Simulation summary

* rutile SnO2 (space group P42/mnm), substitutional Si impurity at the Sn site, neutral defects, 1 × 10²⁰ cm⁻³, directionally averaged: HSE06 (partly with r2SCAN force constants) + T-matrix and Boltzmann transport (remark: the same calculation in r2SCAN missed its lab check) k_L (T = 200 K) 60.2 W/(m K), k_L (T = 400 K) 28.9 W/(m K), k_L (T = 600 K) 19.1 W/(m K)